DFT results

Calculations on triclinic TaNb4TiC6 (P1) with OFR2 yield a D(E) averaged from about 0.4 eV below to about 0.4 eV above E_F of 0.342 states/eV per atom.